DFT results

Q: What does B2GP-PLYP-D3(BJ)//ωB97X-D3(BJ) give for the gas-phase dissociative ionization e⁻ + AlH2(iPr) → AlH(iPr)⁺ + H + 2 e⁻ (remark: not checked against measurements)?
A: The 0 K thermochemical limit for the reaction is 9.87 eV.

Q: What does ωB97M-V//ωB97X-D3(BJ) give for dissociative ionization of gaseous GaCl2(NH3) by electron impact to give GaCl2 + NH3⁺ + 2 e⁻ (remark: not checked against measurements)?
A: The 0 K thermochemical limit for the reaction is 11.03 eV.

Task: estimate the r²SCAN-D4//ωB97X-D3(BJ) result for the gas-phase dissociative ionization e⁻ + InCl2(OMe) → InCl2⁺ + OCH3 + 2 e⁻ (remark: not checked against measurements).
Answer: 0 K thermochemical limit for the reaction 10.87 eV

Q: What does PBE0-D3(BJ)//ωB97X-D3(BJ) give for the gas-phase dissociative ionization e⁻ + RuI(CO)3 → RuI(CO)2⁺ + CO + 2 e⁻ (remark: not checked against measurements)?
A: The 0 K thermochemical limit for the reaction is 9.84 eV.

Q: What does CCSD(T)//ωB97X-D3(BJ) give for the gas-phase dissociative electron attachment e⁻ + RuH2(CO)2 → RuH(CO)2 + H⁻ (remark: not checked against measurements)?
A: The 0 K thermochemical limit for the reaction is 2.30 eV.

Q: What does B2GP-PLYP-D3(BJ)//ωB97X-D3(BJ) give for dissociative electron attachment to gas-phase SiCl(NH3) giving Si(NH3)⁻ (a weakly bound complex of fragments) + Cl (remark: not checked against measurements)?
A: The 0 K thermochemical limit for the reaction is 3.72 eV.

Q: What does CCSD(T)//ωB97X-D3(BJ) give for the gas-phase dissociative ionization e⁻ + B(NMe2)2 → B(NMe2)⁺ + NMe2 + 2 e⁻ (remark: not checked against measurements)?
A: The 0 K thermochemical limit for the reaction is 11.64 eV.

Task: estimate the r²SCAN-D4//ωB97X-D3(BJ) result for the gas-phase dissociative electron attachment e⁻ + Me2CO → CH3C(O)CH2 + H⁻ (parent molecule: acetone) (remark: not checked against measurements).
Answer: 0 K thermochemical limit for the reaction 3.19 eV